Q: What does r2SCAN+rVV10//rev-vdW-DF2 give for H loss from adsorbed Ni(CH₂CHCH₂) to give Ni(CH₂CHCH)* and H* on the Al/Ni termination of NiAl(110) after preadsorption of 6.4 Al(CH₃)/nm² (lateral cell area: 0.94 nm²) (remark: the same calculation in rev-vdW-DF2 missed its lab check on clean surfaces' barriers; the layer rearranges into a higher form than its reference, and a lower one may exist; an adsorbed state may be short-lived)?
A: The reverse activation barrier from the separately adsorbed products is 0.08 eV.

Q: What does RPBE-D3//r2SCAN+rVV10 give for EtCOOH adsorbed on bare α-MoO3(010) (coverage 0.77 per nm², intact)?
A: The adsorption energy (negative if bound) is -0.38 eV.